{"compound": "tetragonal intermetallic Mg₄ZnGa(110)", "space_group": "P4/mmm", "system": "11.5 Å thin film", "method": "HSE06 hybrid DFT", "calculated VBM–CBM gap [eV]": 0.00}
{"compound": "Y5NiSe4", "space_group": "I4/m", "method": "PBEsol+DMFT", "calculated VBM–CBM gap [eV]": 0.00}
{"compound": "monoclinic intermetallic PtSn₂(010)", "space_group": "P2₁/c", "system": "13.1 Å thin film", "method": "HSE06 hybrid DFT", "calculated VBM–CBM gap [eV]": 0.00}
{"compound": "intermetallic CaZn₂GaAl", "system": "(100)-oriented slab, approximately 10 Å in thickness, {100}-oriented with respect to the parent tetragonal axes", "method": "HSEsol", "calculated VBM–CBM gap [eV]": 0.00}
{"compound": "Pd4Te", "space_group": "Fdd2", "method": "HSE06 hybrid DFT", "calculated VBM–CBM gap [eV]": 0.00}
{"compound": "hexagonal intermetallic Zr₂Ta₃Ir(101̄0)", "space_group": "P6₃/mmc", "system": "4.8 Å thin film", "method": "r2SCAN+SOC", "calculated VBM–CBM gap [eV]": 0.00}
{"compound": "tetragonal Y₂ZrSb₃ (yttrium zirconium antimonide)", "space_group": "I4/mmm", "system": "(110) facet, 12.0 Å thin film", "method": "SOGGA", "calculated VBM–CBM gap [eV]": 0.00}
{"compound": "orthorhombic intermetallic RuFeIr₄(110)", "space_group": "Pmmm", "system": "6.5 Å thin film", "method": "HSE03", "calculated VBM–CBM gap [eV]": 0.00}
{"compound": "monoclinic intermetallic TiV₅(110)", "space_group": "C2/m", "system": "10.9 Å thin film", "method": "r2SCAN+rVV10", "calculated VBM–CBM gap [eV]": 0.00}
{"compound": "monoclinic Cd₂SnBr₆ (cadmium tin bromide)", "space_group": "C2/m", "method": "GLLB-SC", "calculated VBM–CBM gap [eV]": 3.45}
{"compound": "monoclinic intermetallic La₂NiPdZn", "space_group": "Cm", "method": "DFT (PBEsol)", "calculated VBM–CBM gap [eV]": 0.00}
{"compound": "Cs2Rb2OAt2", "space_group": "I4/mmm", "system": "(100) surface, 5.7 Å film", "method": "HSE06 hybrid DFT", "calculated VBM–CBM gap [eV]": 2.30}
{"compound": "MgHf2Ir3", "space_group": "P4/mmm", "method": "HSEsol", "calculated VBM–CBM gap [eV]": 0.00}
{"compound": "orthorhombic intermetallic AuSnBi₂(100)", "space_group": "Pmmn", "system": "3.9 Å thin film", "method": "HSE06 hybrid DFT", "calculated VBM–CBM gap [eV]": 0.00}
{"compound": "monoclinic CdSn₅Se₆ (cadmium tin selenide)", "space_group": "C2/m", "system": "(010) facet, 18.8 Å thin film", "method": "HSE06 hybrid DFT", "calculated VBM–CBM gap [eV]": 0.37}
{"compound": "TaMo2MnRu2", "space_group": "I4/mmm", "method": "r2SCAN+rVV10", "calculated VBM–CBM gap [eV]": 0.00}